DFT results

crystal  symmetry  system  functional  result
ZrSe2S  P21/m  (100) surface, ending in Se over Zr  r²SCAN+rVV10  outer atoms move out from slab middle (Se) 0.05 Å
V2Sr3H2O5  Immm  (103) face, top layer H, then Sr and VO, from the bulk band edges  HSE06  electron affinity 2.01 eV